DFT results

Crystal, Case, Theory, Remark, Result
amorphous indium tin zinc oxide (In:Sn:Zn = 1:1:1 in atomic ratio) with interstitial hydrogen, "averaged over samples, EF at the CBM, relative to ½H2", DD-PBE0, a learned potential made the glass; not checked against measurements, "site-minimum formation energy, charge +1 -1.18 eV; energy of formation at the most favourable site (charge -1, only the hydride included at -1) 0.67 eV"
an O vacancy in amorphous In-Ga-Zn oxide (In:Ga:Zn = 1:1:2), "162-atom sample no. 8, Fermi level at the conduction band minimum, against ½O2", HSE06 (relaxed in HSE06), a learned potential made the glass; not checked against measurements; corrected for the glass's own relaxation, "site-minimum formation energy, charge +2 2.42 eV"
H interstitial in an amorphous In-W mixed oxide (In:W = 5:1 by moles of metal), "165-atom cell, configuration 6, Fermi energy at the conduction band edge, ½H2 reference", HISS, a learned potential made the glass; not checked against measurements, "site-minimum formation energy, charge +1 -0.83 eV; energy of formation at the most favourable site (charge -1, only the hydride included at -1) 0.11 eV; formation energy of a hydroxyl with two nearby trapped electrons at the most stable site in charge state -1 -0.29 eV"
interstitial H in amorphous In-W oxide (In:W = 14:1), "156-atom sample no. 5, Fermi level at the conduction band minimum, against ½H2", HISS, a learned potential made the glass; not checked against measurements, "site-minimum formation energy, charge +1 -1.26 eV; energy of formation at the most favourable site (charge -1, only the hydride included at -1) 0.50 eV; formation energy of a hydroxyl with two nearby trapped electrons at the most stable site in charge state -1 -0.38 eV"
amorphous indium silicon zinc oxide (In:Si:Zn = 3:1:2 in atomic ratio) with interstitial hydrogen, "145-atom cell, configuration 4, Fermi energy at the conduction band edge, ½H2 reference", HSE06 hybrid DFT, a learned potential made the glass; not checked against measurements, "site-minimum formation energy, charge +1 -0.92 eV; energy of formation at the most favourable site (charge -1, only the hydride included at -1) 0.47 eV"
amorphous indium tin zinc oxide (In:Sn:Zn = 4:1:1 in atomic ratio) with interstitial hydrogen, "150-atom cell, configuration 1, Fermi energy at the conduction band edge, ½H2 reference", HSE06 (relaxed in HSE06), a learned potential made the glass; not checked against measurements; includes a lasting rearrangement of the glass, formation energy of a hydroxyl with two nearby trapped electrons at the most stable site in charge state -1 0.21 eV